Simulation summary

Within binary-encounter-Bethe (BEB) theory on G0W0 levels//ωB97X-D3(BJ), gaseous Ir(MeCp)(chd) (name: (1,3-cyclohexadiene)(methylcyclopentadienyl)iridium) (remark: not checked against measurements) is found to have a σ_max (total electron-impact ionization) of 39.8 Å² and an incident electron energy at maximum ionization cross section of 69 eV.
gaseous Mg(O2CH)2 (name: bis(formato)magnesium) was studied in binary-encounter-Bethe (BEB) theory on Hartree-Fock orbitals with an ωB97M-V threshold (remark: this method missed its lab check), where its σ_max (total electron-impact ionization) equals 10.3 Å².